* Fr₃Rb₂Br₅ [C2/m]: r²SCAN+rVV10 electron mass (at 15° from the normal to the ab plane) 0.37 m_e, electron mass (across that direction) 0.35 m_e
* KCeTe₂ [R3̄m]: r²SCAN+rVV10 electron mass (in the ab plane) 12 m_e